Calculated properties

crystal, space group, theory, remark, maximum zone-center phonon frequency (no LO-TO splitting) [cm^-1]
orthorhombic Al₃Ga₂As₃Sb₂, No. 44, PET-OMAD-S (machine-learned potential), without LO-TO splitting, 357
Sn2PtSe6, C2/m, rVV10, without LO-TO splitting, 213
monoclinic Pt₅Rh₂Mo₂, No. 12, PET-MAD-S 1.6 (machine-learned potential), without LO-TO splitting, 194
rhombohedral Cu₂NiCo₄, No. 166, EAM (force field), without LO-TO splitting, 306
Ti2VCN2, I4/mmm, SevenNet-0 (machine-learned potential), without LO-TO splitting, 504
tetragonal ZnAuSrSi₂, No. 119, PBEsol, without LO-TO splitting, 407
monoclinic Al₅As₃Sb₂, No. 8, PBEsol, without LO-TO splitting, 352
tetragonal In₂ScY₂, No. 127, PBEsol, without LO-TO splitting, 186
TiNb4C4, I4/m, PBEsol, without LO-TO splitting, 725
hexagonal InAuZr, No. 189, PET-OMat-S (machine-learned potential), without LO-TO splitting, 175
rhombohedral PbPdF₆, No. 166, PBEsol, without LO-TO splitting, 567
tetragonal ReCs₃O₄, No. 121, PBEsol, without LO-TO splitting, 848
Hf5Ru4Zn, P4/mmm, PBEsol, without LO-TO splitting, 211
hexagonal GaNiPtSc, No. 186, PBEsol, without LO-TO splitting, 238
monoclinic Al₃Ag₃Co₂, No. 8, PET-OMat-S (machine-learned potential), without LO-TO splitting, 305
Fe3GaAl2, P4/mmm, PET-OMat-S (machine-learned potential), without LO-TO splitting, 329
ZnVO3, P-1, PET-OMat-S (machine-learned potential), without LO-TO splitting, 841
tetragonal Pt₅V₄Nb, No. 123, PBEsol, without LO-TO splitting, 309
orthorhombic V₂NiO₆, No. 38, PBEsol, without LO-TO splitting, 1058
hexagonal GaCo₃Sc₂, No. 194, PET-OMat-S (machine-learned potential), doubtful: it relaxed to a cell whose proportions differ from the given one's by over 8%; without LO-TO splitting, 292
monoclinic GaNi₂Sc₄Ge₄, No. 12, r2SCAN, without LO-TO splitting, 279
tetragonal Ni₂CoFe₂Mn, No. 123, PBEsol, without LO-TO splitting, 297
Ba2PdPH, P21/m, PET-OMAD-S (machine-learned potential), without LO-TO splitting, 1345
monoclinic Ga₂ZnSr₂, No. 12, PBEsol, without LO-TO splitting, 178
half-Heusler CoNbGe, -, SevenNet-0 (machine-learned potential), without LO-TO splitting, 204
RhPdGa, I4mm, PET-OMAD-S (machine-learned potential), without LO-TO splitting, 226
MoRh4Pt4, I4/mmm, PBEsol, without LO-TO splitting, 214
orthorhombic AuPd₅, No. 65, PBEsol, without LO-TO splitting, 215
rhombohedral InCdSbS, No. 160, MACE-MPA-0+D3(BJ) (machine-learned potential), without LO-TO splitting, 269
monoclinic Zn₅AuNi₆, No. 10, PBEsol, without LO-TO splitting, 276
Mg6S5Se, C2/m, SevenNet-0+D3(BJ) (machine-learned potential), without LO-TO splitting, 320
tetragonal Co₄YBaP₄, No. 123, PET-OMat-S (machine-learned potential), without LO-TO splitting, 359